{"formula": "reaction Rh(C2H4)2(Cp)* → Rh(C2H4)(Cp)* + C2H4* on Rh(111) precovered with 5.1 O per nm²", "case": "supercell area of 1.57 nm²", "xc": "harmonic transition-state theory on r2SCAN+rVV10//rev-vdW-DF2", "remark": "the same calculation in rev-vdW-DF2 missed its lab check on clean surfaces' barriers; any barrier to entering the layer is left out; only an estimate, as no saddle converged; the slab's lower magnetic state isn't used; may be too fast, as any rise to the separated fragments isn't counted", "log10(reaction probability per collision from the gas) at 300 °C, site blocking by the layer ignored": -1.3}
{"formula": "bulk AlP (F-43m) in which C substitutes for 6.25% of the Al (N_C = 1.5×10²¹ cm⁻³)", "case": "neutral dopants arranged periodically, fixed undoped r2SCAN cell, without spin-orbit interaction", "xc": "TASK on r2SCAN geometries", "remark": "not checked against measurements", "atom-projected weight of C at the conduction band edge E_C [%]": 5.5, "CBM exchange splitting ΔE_ex (minority − majority) [eV]": 0.101}
{"formula": "H/InN(0001), with the reaction site excluded from the H coverage", "case": "reaction C2H5* → H* + C2H4(g) (β-hydride elimination; the group's β H atom goes to the In atom that bore the alkyl) at two neighbouring top atoms (In-C2H5 and In-H), three-quarters of the surface atoms H-terminated, A = 1.30 nm² per cell", "xc": "transition-state theory on RPBE//r2SCAN+rVV10", "remark": "not checked against measurements; the products lie above the transition state", "log10[k(400 °C)/s⁻¹]": 4.8, "log10[k(550 °C)/s⁻¹]": 6.3, "log10[k(700 °C)/s⁻¹]": 7.3}
{"formula": "sinoite (Si2N2O)", "case": "H at an interstitial site neighboring antisite N on the O sublattice, most favourable atomic arrangement for each defect charge", "xc": "HSEsol", "remark": "the supercell may bias an open shell's anisotropy; not checked against measurements", "formation energy shift per percent of tensile biaxial (001) strain, q = +1, at E_F = E_V [meV/%]": 28, "formation energy change per unit tensile strain under [100] uniaxial stress, q = +1, E_F at the valence band maximum [meV/%]": 19}
{"formula": "zinc-blende GaAs", "sg": "F-43m, #216", "case": "substitutional Cr impurity at the Ga site, charge 0, spin 3/2, about C3v symmetry, nucleus: As with 4 Ga at 2.45 Å, 6.25 Å from the atom with the most spin, mean of 3 alike", "xc": "HSE06", "spin-up minus spin-down electron count in the atom's Voronoi cell [electrons]": -0.001, "site-projected net spin of s character (PAW sphere) [electrons]": 0.001, "PAW-sphere p spin population of the atom [electrons]": -0.002}
{"formula": "clean Si(001)-(2×1) surface", "case": "band of the antisymmetric deformation of SiH3 bonded to Ge (2 modes per cell) at the reacting site after the step SiH4(g) → SiH3* + H* (at neighbouring atoms of two dimers in one row (bare Si and bare Ge)), 2.4 nm² surface cell", "xc": "rev-vdW-DF2", "remark": "not checked against measurements; the product may have lower forms", "IR intensity per cell from the dynamic dipole normal to the surface [km/mol]": 1.6}
{"formula": "bare RuO2(110)", "case": "ordered monolayer of the amine C18H39N (R-NH2 → RNH2*, R = octadecyl), 3.4 molecules per nm², 2 per cell", "xc": "r2SCAN+rVV10 on rev-vdW-DF2 geometries", "remark": "this kind of calculation missed its lab check; r2SCAN+rVV10's magnetism here may be an artefact; such changes were mostly too negative; without spin, though the layer may be magnetic", "work-function modification Δϕ due to the coating [eV]": -1.87}
{"formula": "α-Al2O3", "case": "substitutional Zn impurity at the Al site neighboring a substitutional Mg impurity at the Al site, charge 0, spin 1, about C1 symmetry, nucleus: O with 3 Al at 1.86 to 1.95 Å and 1 Zn at 2.07 Å, 2.55 Å from the atom with the most spin", "xc": "r2SCAN on HSE06 geometries", "spin-up minus spin-down electron count in the atom's Voronoi cell [electrons]": 0.171}
{"formula": "interstitial Pt atom in fluorinated silicate glass (SiOF) containing 7% F", "case": "defect charge -1, E_F at mid-gap, mean over cells (lowest-energy site in each)", "xc": "r2SCAN+rVV10 on r2SCAN geometries", "remark": "not checked against measurements; the glass is a bond-switching model", "solution energy relative to bulk Pt [eV]": 5.42, "solution energy referenced to the isolated Pt atom [eV]": -0.69}
{"formula": "amorphous InGaZnO_x (In/Ga/Zn molar ratio 3/2/1)", "case": "O atom (bonded to 1 In, 1 Ga and 2 Zn; 2.82 Å from the defect) at interstitial H (charge +1; as a hydroxyl; nearest metals Zn at 2.4 Å, Ga at 2.5 Å, Zn at 2.5 Å, In at 2.9 Å and In at 3.1 Å)", "xc": "HSE06 on r2SCAN geometries", "remark": "such values missed their lab check; a learned potential made the glass", "¹⁷O quadrupolar coupling constant C_Q [MHz]": -3.19}
{"formula": "bare GaN(10-10)", "case": "band of the antisymmetric Ga-N stretch of N bonded to three Ga and Hf (mixed with the symmetric Hf-N stretch of N bonded to three Ga and Hf; the highest in wavenumber of 3 such; one mode per cell) at the reacting site after the step Hf(NMe2)4 → Hf(NMe2)3* + NMe2*, 1.0 nm² surface cell", "xc": "PBEsol", "remark": "not checked against measurements; the product may have lower forms", "IR intensity per cell from the dynamic dipole normal to the surface [km/mol]": 31}
{"formula": "non-crystalline Ga-Zn oxide of metal composition Ga:Zn = 1:2", "case": "O atom (bonded to 1 Ga and 3 Zn; 3.63 Å from the defect) at interstitial H (charge -1; as a hydroxyl; nearest metals Ga at 2.4 Å, Zn at 2.5 Å, Zn at 2.5 Å, Zn at 2.7 Å and Zn at 2.7 Å)", "xc": "r²SCAN", "remark": "such values missed their lab check; a learned potential made the glass; metals trap two of the electrons, and in HSE06 such forms are almost never as stable as charge +1; includes a lasting rearrangement of the glass", "¹⁷O quadrupolar coupling constant C_Q [MHz]": 3.41, "asymmetry parameter η of the electric field gradient tensor": 0.47}
{"formula": "one additional Rh atom in normal-density a-SiO2 (bond-switching model)", "case": "mean over the most stable site of each cell", "xc": "PBEsol on r2SCAN geometries", "remark": "not checked against measurements; the glass is a bond-switching model", "(2+/+) defect level above the top of the valence band [eV]": 1.13, "(+/0) defect level above the top of the valence band [eV]": 2.35, "(0/−) defect level above the top of the valence band [eV]": 3.86}
{"formula": "a shorted capacitor of polar (Pca21) Hf0.5Zr0.5O2 (001) between Ta-ended TaN(111) electrodes", "case": "8 cation planes thick, ordered alloy, rock-salt TaN strained to fit the film, abrupt single-domain model, polarization counted from cubic fluorite, with 1/2 O removed and 1/2 F added for each outermost cation at its top interface", "xc": "PBEsol on r2SCAN+rVV10 geometries", "remark": "not checked against measurements; an electrode reconstructed", "ΔΦ_Bn (mean of top and bottom interfaces, up minus down polarization) [eV]": -0.24, "ΔE (P_up state minus P_down state) [J/m2]": -0.28}
{"formula": "elementary step Si3H8* → SiH3SiH2SiH2* + H* on the Co/Si-terminated CoSi(100) surface precovered by 1.3 iPr-amd nm⁻²", "case": "1.56 nm² cell, iPr-amd: N,N'-diisopropylacetamidinate", "xc": "harmonic transition-state theory on r2SCAN+rVV10//rev-vdW-DF2", "remark": "the same calculation in rev-vdW-DF2 missed its lab check on clean surfaces' barriers; no saddle, as the path falls straight to the products; the slab's lower magnetic state isn't used", "log10 of the backward rate constant in site⁻¹ s⁻¹ at 300 °C and unit coverages": 10.8, "log10(reaction probability per collision from the gas) at 300 °C, site blocking by the layer ignored": 0.0}
{"formula": "non-crystalline Ga-Zn oxide of metal composition Ga:Zn = 1:5", "case": "Zn atom (neighbours O at 1.89, 1.94 and 1.98 Å; nearest metal Zn at 2.65 Å; 1.91 Å from the defect) at an O vacancy holding one H (charge 0; as H on metal; the missing O was bonded to 4 Zn; nearest metals Zn at 1.9 Å, Zn at 2.0 Å, Zn at 2.1 Å, Zn at 2.4 Å and Zn at 3.6 Å)", "xc": "LAK on r2SCAN geometries", "remark": "a learned potential made the glass; this form is never the stable one in HSE06", "spin-up minus spin-down s-electron count in the atomic PAW sphere [electrons]": 0.038, "atomic p spin population (PAW sphere) [electrons]": 0.050, "local d spin magnetization in the PAW sphere [electrons]": 0.013}
{"formula": "amorphous In-Zn oxide (In:Zn = 2:1)", "case": "O atom (bonded to 3 In; 3.44 Å from the defect) at an O vacancy holding one H (charge +1; as H on metal; the missing O was bonded to 3 In; nearest metals In at 2.0 Å, In at 2.3 Å, In at 2.4 Å, In at 3.1 Å and In at 3.2 Å)", "xc": "HSE06 on r2SCAN geometries", "remark": "such values missed their lab check; a learned potential made the glass; the structure isn't a minimum in HSE06", "¹⁷O quadrupolar coupling constant C_Q [MHz]": 5.93}
{"formula": "bare Cu(111) surface", "case": "reaction NH3 → NH2* + H* (dissociative adsorption), 0.88 nm² supercell", "xc": "r2SCAN+rVV10", "remark": "not checked against measurements", "adsorption energy prior to reaction, negative for binding [eV]": -0.80, "reaction energy with the separated reactants as the zero of energy, to the product [eV]": -0.25, "energy of the product at the best site found, relative to the separated reactants [eV]": -0.42}
{"formula": "non-crystalline In-Zn oxide of metal composition In:Zn = 1:2", "case": "Zn atom (bonded to 4 O; 2.97 Å from the defect) at interstitial H (charge -1; as a hydroxyl; nearest metals Zn at 2.3 Å, Zn at 2.4 Å, In at 2.8 Å, Zn at 3.0 Å and In at 3.0 Å)", "xc": "HSE06 on r2SCAN geometries", "remark": "such values missed their lab check; a learned potential made the glass; it may ionize in a larger cell; metals trap two of the electrons, and in HSE06 such forms are almost never as stable as charge +1", "⁶⁷Zn quadrupole coupling C_Q (eQV_zz/h) [MHz]": 28.2}
{"formula": "ZrSi2(1 0 0) surface", "sg": "Cmcm, #63", "case": "C49 structure, axes c < a < b, 16.6 Å slab, relaxed in the 1×1 cell, a cut that shares one atomic plane's atoms between the two sides, with 1 Zr and 1 Si per cell outermost on one side and 1 Zr and 3 Si per cell on the other, on the side cut with 1 Zr and 3 Si per cell outermost, for the outermost Si atom", "xc": "r²SCAN", "remark": "r2SCAN probably overstates the clean faces' magnetism", "out-of-plane displacement Δz from the bulk site (positive outward) [Å]": 0.28, "in-plane displacement from the bulk position [Å]": 0.33, "partial charge from Bader analysis [e]": -0.59, "nearest-neighbor Si-Si distance [Å]": 2.306, "on-site magnetic moment m [μB]": 0.00}
{"formula": "amorphous-phase GeS2", "case": "one H2O molecule, guest in the most stable position of one cell, its centre 2.49 Å from the nearest atom of the empty glass, nearest guest–host pair O–Ge at 1.94 Å", "xc": "rev-vdW-DF2 on r2SCAN+rVV10 geometries", "remark": "not checked against measurements; a learned potential made the glass", "binding energy of the dissolved species in the host (free gas as zero, negative if bound) [eV]": -1.22}
{"formula": "tin substituting for zinc near the interface of amorphous Al2O3 on amorphous InGaZn4O7", "case": "1.4 Å into the amorphous InGaZn4O7 from interface 2, at a site bonded to 4 O, Fermi level at the VBM of amorphous InGaZn4O7, against grey Sn and hcp Zn", "xc": "HISS", "remark": "one site in one model; includes a wider rearrangement of the stack; not converged with the cell's size; a hybrid's energy for a metal is a doubtful reference; not checked against measurements", "E_form(q = +2) [eV]": -4.20}
{"formula": "silicon–oxygen bond rupture by F⁻ in water for the SiF3–OHf(OH)3 cluster representing hafnium silicate", "case": "3 additional explicit water molecules, 1 M etchant, associative mechanism", "xc": "ωB97M-V/C-PCM//B3LYP-D4", "remark": "this method missed its lab check; the metal has fewer neighbors than in many solids, so may react far more easily than its film; the metal may hold too few waters; forms with a further bridge, which can be much lower, were left out", "ΔG‡(25 °C, largest rise from reactants or any earlier minimum) [kJ mol⁻¹]": 44.9, "log10 of the per-bond transition state theory rate in s⁻¹ at 25 °C in 1 M etchant": 4.9}
{"formula": "β-Si3N4(0001) surface terminated with 6.0 NH2 and 6.0 NH per nm²", "case": "band of the C-C stretch of CH3 bonded to C (mixed with the rock of CH3 bonded to C; bend of CH bonded to two C and Ru; one mode per cell) at the reacting site after the step N-H* + Ru(EtCp)(dmpd) → N-Ru(EtCp)* + Hdmpd (dmpd = 2,4-dimethylpentadienyl), 1.5 nm² surface cell", "xc": "PBEsol", "remark": "such values missed their lab check in r2SCAN+rVV10; the product may have lower forms", "harmonic frequency ω [cm⁻¹]": 960}
{"formula": "TiTaN2", "sg": "I41/amd, #141", "case": "hydrogen trapped by the titanium vacancy, H in 1-fold N coordination, displaced host N, vacancy-formation cost included, H from gaseous H2, removed Ti to elemental Ti", "xc": "r2SCAN+rVV10 on rescaled r2SCAN geometries", "remark": "not checked against measurements; the real crystal is probably full of vacancies, unlike this ideal one", "heat of solution without zero-point correction [eV]": 1.97, "energy of solution corrected for zero-point vibrations using r2SCAN frequencies [eV]": 2.17}
{"formula": "Σ3 (112)[1-10] symmetric tilt grain boundary in fluorite CoSi2 with Cu at the Si site", "case": "solute coverage 2.89 atoms/nm²", "xc": "LAK + Landauer transport", "remark": "the same calculation in r2SCAN missed its lab check on pure metals' clean boundaries; may not be converged", "impurity-induced excess boundary resistance (resistance × area) [fΩ m²]": 0, "RA product [fΩ m²]": 1.80, "average reflection probability R [%]": 59.3, "Landauer conductance per unit area [×10¹⁵ S/m²]": 0.3288}
{"formula": "orthorhombic (Pca2_1) Hf0.5Zr0.5O2(001) ferroelectric capacitor with Mo(110) electrodes at zero bias", "case": "8 cation planes thick, ordered alloy, bcc Mo strained to fit the film, abrupt single-domain model, polarization counted from cubic fluorite, with 1/2 H added for each outermost cation at its top interface, at the top electrode", "xc": "PBEsol on r2SCAN+rVV10 geometries", "remark": "the same calculation in r2SCAN+rVV10 missed its lab check; includes any change in the interface's bonding", "electron barrier change ΔΦ_n upon polarization switching (away from the electrode minus toward it) [eV]": -0.40}
{"formula": "cubic Y2O3", "sg": "Ia-3, #206", "case": "substitutional F impurity at the O site neighboring a substitutional Ca impurity at the Y site, charge +1, spin 1/2, on the Y site with 6 O at a mean 2.28 Å, about C1 symmetry, nucleus: Ca with 5 O at 2.28 to 2.48 Å and 1 F at 2.43 Å, part of the defect, 2.48 Å from the atom with the most spin", "xc": "r2SCAN on HSE06 geometries", "remark": "the isotropic part lacks core polarization", "⁴³Ca Fermi-contact hyperfine constant [MHz]": 1.58, "anisotropic ⁴³Ca hyperfine constant b (A∥ = a + 2b) [MHz]": -0.40}
{"formula": "first-formed intermediate in the aqueous reaction of H3PO4 with the SiO2 model cluster Si(OSiH3)F2-OSiH3 that cleaves the silicon–oxygen bond", "case": "4 further explicit waters, etchant at 1 mol/L, associative path; at this point: adduct", "xc": "ωB97M-V/SMD//B3LYP-D4", "Wiberg bond index of the Si–O bond to the leaving group": 0.67, "net atomic charge of the silicon centre from intrinsic atomic orbitals [e]": 1.95, "IAO atomic charge on the departing O atom [e]": -1.00}
{"formula": "4H-SiC", "case": "substitutional Pt impurity at the Si site, 4H polytype, charge -2, spin 1, on the hexagonal site of Si, about C3v symmetry, nucleus: Si with 4 C at 1.82 to 1.91 Å, 3.1 Å from the atom with the most spin, mean of 3 alike", "xc": "PBEsol on HSE06 geometries", "remark": "the ground state is unsure; a mean over unlike nuclei or directions", "spin-up minus spin-down electron count in the atom's Voronoi cell [electrons]": 0.009}
{"formula": "aqueous [Au(C3H3N2)2]⁻", "case": "linear, singlet, ligand bound by 2 ring N; ligand, in any protonation state: imidazole", "xc": "B3LYP-D4/C-PCM with no outer waters", "Au–N(ring) distance [Å]": 2.026}
{"formula": "crystalline CaF2", "sg": "Fm-3m", "case": "etch reaction CaF2(s) + H(Me2amd)(g) → CaF(Me2amd)(g) + HF(g) (Me2amd = N,N'-dimethylacetamidinate)", "xc": "RPBE//r2SCAN+rVV10", "remark": "only r2SCAN+rVV10 has a lab check's verdict", "energy of the overall reaction per atom removed [eV]": 3.57}